{"compound": "MgPb4SSe4", "space_group": "I4/m", "system": "at 3 GPa", "method": "PET-MAD-S 1.6 (machine-learned potential)", "volume [Å³/atom]": 26}
{"compound": "Hf3SSeTe4", "space_group": "P3m1", "system": "+1.6% biaxial strain parallel to (0001)", "method": "HSE06+D3(BJ)", "calculated band gap [eV]": 0.0}
{"compound": "Ti2ScN", "space_group": "R-3m", "method": "HSE06", "bulk modulus [GPa]": 131}
{"compound": "Au3TaTe4", "space_group": "P-42m", "method": "r2SCAN", "volume [Å³/atom]": 29}
{"compound": "BBr3", "space_group": "P63/m", "system": "at 8 GPa", "method": "rev-vdW-DF2", "calculated smallest direct gap [eV]": 2.862}
{"compound": "Bi2Se3", "space_group": "P31c", "system": "+2% biaxial strain parallel to (10-10)", "method": "GFN1-xTB (tight binding)", "energy relative to the unstrained cell [meV/atom]": 4.391, "mean in-plane stress, positive in tension [GPa]": 1.299}
{"compound": "LuHBrI", "space_group": "P-3m1", "system": "P-3m1 order with 15% unlike pairs", "method": "r2SCAN", "remark": "doubtful: it includes the strain energy of another functional's geometry", "energy relative to the P-3m1 order with 10% unlike pairs [meV/atom]": 0.792}
{"compound": "VCu3", "space_group": "P63/mmc", "method": "SevenNet-0 (machine-learned potential)", "volume [Å³/atom]": 12}
{"compound": "TiNi4Al5", "space_group": "P4/mmm", "system": "+2% biaxial strain parallel to (001)", "method": "SevenNet-0 (machine-learned potential)", "energy relative to the unstrained cell [meV/atom]": 2.980, "mean in-plane stress, positive in tension [GPa]": 1.912}
{"compound": "CrMnCu6", "space_group": "P4/mmm", "method": "LDA", "remark": "not the ground state", "density of states within about 0.2 eV of the Fermi level [states/eV per atom]": 0.639, "spin polarisation near the Fermi level [%]": -45.16, "largest spin moment on one atom [μB]": 3.418}
{"compound": "RbAgSiCl6", "space_group": "P312", "method": "PBEsol+D3(BJ)", "remark": "doubtful", "hole mass (harmonic mean over directions) [m_e]": 3.770}
{"compound": "CsY2TlTe4", "space_group": "P-6m2", "method": "PBEsol", "hole mass (harmonic mean over directions) [m_e]": 0.542}